Computed values

Compound  Symmetry  Method  Calculated band gap [eV]
La5TiAl2C2  I4/mmm  HSE06  0.00